HSE06 hybrid DFT gives an O vacancy near the interface of amorphous Al2O3 on amorphous InGaZnO4 (2.4 Å into the amorphous InGaZnO4 from interface 1, at a site bonded to 2 Ga + 1 Zn) (remark: one site in one model; one charge is only metastable; the glass itself may hold the carrier; a nearby site is lower; a lower state of another sort isn't counted; not converged with the cell's size; a lower structure may be missing; this method missed its lab check; includes rebonding) an energy of the vertical +1 → +2 charge transition level measured from the valence band edge of amorphous InGaZnO4 of 1.06 eV, an E_rel (q: +1 → +2, after the vertical transition) of 1.90 eV and a configuration coordinate displacement ΔQ for the +2/+1 transition of 16.2 amu^½ Å. HSE06 hybrid DFT gives O vacancy near the amorphous SiO2/amorphous InGaZnO4 interface (4.3 Å into the amorphous SiO2 from interface 2, at a site bonded to 2 Si) (remark: one site in one model; one charge is only metastable; includes a wider rearrangement of the stack; not converged with the cell's size; this method missed its lab check; includes rebonding) an energy of the vertical +1 → +2 charge transition level measured from the valence band edge of amorphous InGaZnO4 of 1.11 eV, an E_rel (q: +1 → +2, after the vertical transition) of 3.57 eV and a configuration coordinate displacement ΔQ for the +2/+1 transition of 16.2 amu^½ Å.